Simulation summary

1. bare rutile SnO2(110) after adsorption of 3.1 H per nm², reaction 1/2 H2(g) → H(surface), 1.29 nm² cell: rev-vdW-DF2//r²SCAN+rVV10 (remark: not checked against measurements; a rebuilt layer, which a real surface needn't reach; electrons probably enter the slab's conduction band, so it's sensitive to the cell and method; sensitive to the slab's thickness) mean differential reaction energy over the range from zero to this coverage -1.09 eV, mean reaction energy between 1.6 nm⁻² and this coverage -0.94 eV
2. Br/Ir(100) with 6.8 Br atoms nm⁻² adsorbed on the originally clean surface, reaction 1/2 Br2(g) → Br(surface), 1.18 nm² cell: r²SCAN+rVV10 (remark: this method missed its lab check) mean differential reaction energy over the range from zero to this coverage -2.22 eV, mean reaction energy between 3.4 nm⁻² and this coverage -2.14 eV